When orthorhombic In2AlN3 (Cmc21) is calculated with r2SCAN, the rms vibrational amplitude of N in the a direction at 298 K is 0.068 Å, the rms displacement u_rms of N along [010] at T = 298 K is 0.069 Å and the rms displacement of N along c at 298 K is 0.072 Å.
We ran r2SCAN on PtS (P42/mmc) and found that its rms displacement of Pt along c at 298 K is 0.063 Å, its √⟨u_⊥c²⟩ of Pt at 298 K is 0.080 Å, its rms displacement of S along c at 298 K is 0.064 Å and its √⟨u_⊥c²⟩ of S at 298 K is 0.078 Å.
When rhombohedral CaNiPd3O8 (R-3m) is calculated with r²SCAN+U, the rms displacement of O along c at 298 K is 0.101 Å and the √⟨u_⊥c²⟩ of O at 298 K is 0.073 Å.
We ran r2SCAN on Sr2PdH4 (Pnma) and found that its rms vibrational amplitude of H in the a direction at 298 K is 0.198 Å, its rms displacement u_rms of H along [010] at T = 298 K is 0.187 Å and its rms displacement of H along c at 298 K is 0.196 Å.